First-principles data

crystal	symmetry	system	method	remark	result	measured
3R-InAgO₂	-	-	HSEsol	-	computed band gap 1.41 eV	band gap = 1.92 eV (α, delafossite)
tetragonal Pb₂CsBr₅	I4/mcm	-	PBEsol+D3	doubtful	electron effective mass 0.46 m_e	-
Zr₂La₂O₇ pyrochlore	-	-	PBEsol	-	lattice constant a 10.74 Å; density 6.139 g/cm³; mean distance to the nearest neighbour 2.159 Å; shortest distance from La to its first shell of neighbours 2.325 Å; longest distance from La to its first shell of neighbours 2.611 Å	a = 10.793 Å (298 K), density = 6.05 g/cm³
Ag3SBr	R3	-	rSCAN	doubtful	hole mass (harmonic mean over directions) 2.155 m_e	-
trigonal GeSiCSn	P3m1	-	PET-OMat-S (machine-learned potential)	-	formation energy 0.46 eV/atom	-
MgZn6O7	Imm2	+2% biaxial strain in the (001) plane	rigid-ion Morse (force field)	-	energy relative to the unstrained cell 1.974 meV/atom; mean in-plane stress, positive in tension 1.265 GPa	-
cubic perovskite ScLaO₃	-	-	PBEsol	doubtful	energy relative to the P2/m structure -8.68 meV/atom	-
tetragonal CuSiSb₂	P4/mmm	pressurized to 2 GPa	PBEsol	-	density of states within about 0.2 eV of the Fermi level 0.491 states/eV per atom	-